First-principles data

Compound; Space group; System; Method; Net spin on the atom (in its Voronoi cell) [electrons]
tetragonal HfSiO4; I4_1/amd, tetragonal; phosphorus-vacancy pair (P_Si–V_Si), charge 0, spin 1/2, about C1 symmetry, nucleus: Hf with 8 O at 1.96 to 2.41 Å, 3.18 Å from the atom with the most spin; PBEsol on HSE06 geometries; -0.001